Computed values

LaRh2CoGa4 [R-3m], neutral Rh interstitial (Rh_{i}), 32-atom simulation cell, with respect to the elemental phases
functional: r2SCAN+SOC
remark: doubtful: it includes the strain energy of another functional's geometry
E_f: 0.5 eV